DFT results

Q: What does GGA-PBEsol give for the (100) surface plane of monoclinic NbWSi<sub>4</sub> (C2/m) (4.0 Å thick layer)?
A: The average nearest-neighbor distance is 2.517 angstrom, the extent of the slab's atomic coordinates along the surface normal is 2.475 angstrom and the shortest interatomic distance is 2.475 angstrom.

Task: estimate the GGA-PBE result for the (11-20) surface plane of trigonal In<sub>2</sub>AlSb<sub>2</sub>As (P3m1) (4.4 Å thick layer).
Answer: electron affinity 3.43 eV

Task: estimate the GGA-PBE result for the (110) surface plane of cubic InN (10.7 Å thick layer).
Answer: E<sub>surf</sub> 1.27 J m⁻²

Q: What does PET-OMat-S (machine-learned potential) give for Ge substituting for Al (site 1 of 2) in Ga2AlAs3 (P1) (1 in 4)?
A: The ΔE<sub>sub</sub> is 1.30 eV.

Task: estimate the GGA-PBEsol result for hexagonal ordered Si<sub>0.5</sub>Sn<sub>0.5</sub> (P6<sub>3</sub>mc).
Answer: V/N 26.9 Å³ per atom

Task: estimate the r²SCAN result for Sb substituting for C in alpha-cristobalite-like CO2 (P41212) (12.5% Sb).
Answer: cell parameter a 4.212 angstrom, c 6.118 angstrom, average of the 4 shortest interatomic distances from the doping site 1.987 angstrom and lattice volume change on a per-atom basis 19.87 %

Q: What does r²SCAN give for vanadium-site Ti (6-fold site) in tetragonal V<sub>3</sub>B<sub>2</sub> (P4/mbm) (substituted fraction x = 1/18)?
A: The ΔE<sub>sub</sub> is 0.37 eV.

Q: What does r²SCAN give for the neutral S vacancy (site 2 of 2) in rhombohedral ordered MgS<sub>0.5</sub>Se<sub>0.5</sub> (R3m) (32 atoms per supercell, pure elements as reference)?
A: The formation energy E<sub>f</sub> is 4.95 eV.

Task: estimate the GGA-PBEsol result for the (010) surface plane of monoclinic NiAl<sub>3</sub> (C2/m) (4.2 Å thick layer).
Answer: E<sub>surf</sub> 1.45 J m⁻²

Task: estimate the GGA-PBEsol result for a neutral interstitial H atom in wurtzite AlN (48-atom supercell, N-rich conditions).
Answer: formation energy E<sub>f</sub> 2.66 eV

Q: What does GGA-PBE give for a sheet of SnSiS2Se2 (remark: doubtful)?
A: The electron affinity is 5.55 eV.

Task: estimate the PBE+D3(BJ) result for trigonal CeOS (P3m1) (remark: doubtful).
Answer: directionally averaged hole effective mass (harmonic mean) 2.621 m0

Q: What does GGA-PBE give for the (11-20) surface plane of trigonal MgZn<sub>2</sub>Te<sub>3</sub> (P3m1) (6.7 Å thick layer)?
A: The VBM depth below vacuum is 5.39 eV.

Q: What does HSE06@PBE give for the (100) surface of Mg4ZnS5 (C2/m) (21.2 Å film)?
A: The electron affinity is 3.40 eV.

Q: What does r2SCAN+rVV10 give for rhombohedral AuInO<sub>2</sub> (R-3m)?
A: The near-Fermi-level density of states (DOS, window half-width ≈ 0.4 eV) is 0.110 states/eV per atom.

Task: estimate the PBE+D3(BJ) result for N substituting for O in montroydite (HgO) (Pnma) (1 in 16).
Answer: net μ<sub>spin</sub> per cell 0.998 μB and largest local spin magnetic moment μ<sub>spin</sub> 0.516 μB

Q: What does r²SCAN give for the (100) surface plane of rutile SnO<sub>2</sub> (7.3 Å thick layer)?
A: The E<sub>surf</sub> is 1.48 J m⁻².

Task: estimate the SevenNet-0 (machine-learned potential) result for the (0001) surface plane of C40 CrSi<sub>2</sub> (12.7 Å thick layer).
Answer: E<sub>surf</sub> 1.51 J m⁻²

Q: What does GGA-PBEsol give for the neutral Co vacancy in trigonal Co<sub>2</sub>NiSi<sub>6</sub> (P-3m1) (36-atom host supercell)?
A: The average outward movement of the atoms coordinating the defect site is -0.054 angstrom and the displacement d<sub>max</sub> of the most displaced host atom is 0.167 angstrom.

Task: estimate the HSE result for rhombohedral LiAgCl<sub>2</sub> (R3m).
Answer: calculated smallest direct gap 3.828 eV

Q: What does r²SCAN give for trigonal Ge<sub>2</sub>SiC (P3m1)?
A: The calculated E<sub>g</sub> is 0.00 eV.

Q: What does GGA-PBE give for O-site F in rhombohedral LaGaO<sub>3</sub> (R-3c) (16.7% F doping)?
A: The cell parameter a is 5.765 angstrom, the c is 14.09 angstrom, the average of the 2 shortest interatomic distances from the doping site is 2.374 angstrom and the lattice volume change on a per-atom basis is 11.37 %.

Q: What does PBE+D3(BJ) give for the neutral P vacancy in B3 AlP (32-atom host supercell)?
A: The net μ<sub>spin</sub> per cell is 0.999 μB and the largest local spin magnetic moment μ<sub>spin</sub> is 0.035 μB.

Task: estimate the r²SCAN result for MoP (P-6m2).
Answer: near-Fermi-level density of states (DOS, window half-width ≈ 0.2 eV) 0.375 states/eV per atom and avg. Fermi velocity v<sub>F</sub> 6.371 10⁵ m/s